Formula & Case & Functional & Remark & Vertical IP [eV] \\
\hline
gaseous Cu(dmae)2 & name: bis(2-dimethylaminoethoxo)copper & ωB97M-V//ωB97X-D3(BJ) & not checked against measurements; far from the other functionals & 7.26 \\